DFT-PBEsol predicts that Cu4SiP10 (R3m, #160) has a ρ of 4.025 g cm⁻³, a ⟨dNN⟩ of 2.216 Å, a lattice constant a of 6.990 Å, a c-axis length of 17.32 Å and a mean distance between the silicon site and the 6 closest atoms of 2.523 Å.

DFT (LDA) gives GaBSb2 (P3m1, #156) a ρ of 6.014 g cm⁻³, a ⟨dNN⟩ of 2.364 Å, a lattice constant a of 3.941 Å, a c-axis length of 6.651 Å and a mean distance between the boron site and the 4 closest atoms of 2.353 Å.

DFT-PBEsol predicts that Cs2Al2Br3Cl3 (Fmm2, #42) has a ρ of 3.657 g cm⁻³, a ⟨dNN⟩ of 2.716 Å, a lattice constant a of 10.35 Å, a unit-cell edge length b of 10.89 Å, a c-axis length of 10.73 Å and a mean distance between the aluminum site and the 6 closest atoms of 2.665 Å.

r2SCAN+D3(BJ) predicts that ZrS2 (P6_3mc, #186) has a ρ of 3.744 g cm⁻³, a ⟨dNN⟩ of 2.563 Å, a lattice constant a of 3.672 Å, a c-axis length of 11.80 Å and a mean distance between the zirconium site and the 6 closest atoms of 2.563 Å. In the lab, ZrS2 (hexagonal, P-3m1) shows a density of 3.87 g/cm³.

DFT-PBEsol predicts that ordered FeSn0.5Si0.5 (P-6m2, #187) has a ρ of 7.380 g cm⁻³, a ⟨dNN⟩ of 2.403 Å, a lattice constant a of 5.095 Å, a c-axis length of 7.760 Å and a mean distance between the tin site and the 6 closest atoms of 2.544 Å.

DFT-PBEsol gives ZrHfGeN (R3m) a ρ of 9.665 g cm⁻³, a ⟨dNN⟩ of 2.376 Å, a lattice constant a of 3.242 Å, a c-axis length of 20.18 Å and a mean distance between the germanium site and the 6 closest atoms of 2.841 Å.

DFT-PBE gives CoNi3Si8 (Pm-3m, #221) (+0.5% (001) biaxial strain) a ρ of 4.806 g cm⁻³, a ⟨dNN⟩ of 2.333 Å, a min. Si–1NN distance of 2.326 Å, a largest Si–ligand distance in the first coordination shell of 2.352 Å and a perpendicular strain ε⊥ along the (001) normal of -0.529 %.

PBE+D3(BJ) predicts that ordered HfSe0.5Te1.5 (P3m1, #156) has a ρ of 8.139 g cm⁻³, a ⟨dNN⟩ of 2.819 Å, a lattice constant a of 3.791 Å, a c-axis length of 13.42 Å and a mean distance between the hafnium site and the 6 closest atoms of 2.838 Å.